Formula; System; Theory; d_min(La_molecule–C_inhibitor) [Å]; Height of the precursor's La relative to the undisturbed layer's topmost non-H atom [Å]; net QTAIM (Bader) charge of the adsorbed species [e]
bare TiN(100); "tris(cyclopentadienyl)lanthanum adsorbed on a full inhibitor layer of aniline (bound by aniline → C6H6N* + ½ H2; 4.5 per nm²), less one molecule per cell,, 1.78 nm² cell"; r²SCAN+rVV10; 3.46; 1.9; -0.03